{"formula": "C2Hf3NTa3", "sg": "No. 143", "xc": "r2SCAN", "DOS within ~0.2 eV of EF [states/eV per atom]": 0.571}
{"formula": "BaNi2PbSi", "sg": "No. 107", "xc": "LAK", "DOS within ~0.2 eV of EF [states/eV per atom]": 0.603}
{"formula": "CdLi2Sb", "sg": "No. 225", "xc": "PBEsol", "remark": "doubtful", "DOS within ~0.2 eV of EF [states/eV per atom]": 0.259, "mean Fermi speed [10⁵ m/s]": 10.02}
{"formula": "Nb2CN", "sg": "R-3m", "case": "+1.2% biaxial strain in the (0001) plane", "xc": "PBE", "DOS within ~0.2 eV of EF [states/eV per atom]": 0.440}
{"formula": "Ni2Si2Y", "sg": "No. 139", "xc": "PBE", "DOS within ~0.2 eV of EF [states/eV per atom]": 0.633}
{"formula": "4H-Au", "sg": "No. 194", "case": "+1.5% [0001] uniaxial strain", "xc": "PBEsol", "remark": "doubtful: the k-mesh, or the interpolation on it, may be too coarse", "DOS within ~0.2 eV of EF [states/eV per atom]": 0.294}
{"formula": "MoNbScV", "sg": "No. 6", "case": "ε = +2.25% along [100], all other strain components zero", "xc": "PBE", "DOS within ~0.2 eV of EF [states/eV per atom]": 1.347, "mean Fermi speed [10⁵ m/s]": 2.642, "total energy per atom referenced to zero strain [meV/atom]": 4.544, "axial stress under uniaxial loading (tensile positive) [GPa]": 3.796}
{"formula": "Mo4N5Y", "sg": "No. 123", "case": "ε = +3% along [001], all other strain components zero", "xc": "PBEsol", "DOS within ~0.2 eV of EF [states/eV per atom]": 0.767, "total energy per atom referenced to zero strain [meV/atom]": 13.40, "axial stress under uniaxial loading (tensile positive) [GPa]": 8.328}
{"formula": "ScTe", "sg": "No. 194", "case": "+2% [0001] uniaxial strain", "xc": "PBEsol", "remark": "doubtful: the average over energy may be far from the value at the Fermi level itself, and can even change the other way", "DOS within ~0.2 eV of EF [states/eV per atom]": 0.582}
{"formula": "Al7BaCaGa", "sg": "No. 3", "case": "biaxially strained by +2% in the (010) plane", "xc": "PBE", "remark": "doubtful", "DOS within ~0.2 eV of EF [states/eV per atom]": 0.276}
{"formula": "AuCuO4", "sg": "No. 38", "xc": "PBE+D3(BJ)", "DOS within ~0.2 eV of EF [states/eV per atom]": 0.636}
{"formula": "TaRhCo2", "sg": "P4/mmm", "case": "+0.75% biaxial strain in the (100) plane", "xc": "r2SCAN+rVV10", "DOS within ~0.2 eV of EF [states/eV per atom]": 0.660, "mean Fermi speed [10⁵ m/s]": 3.464}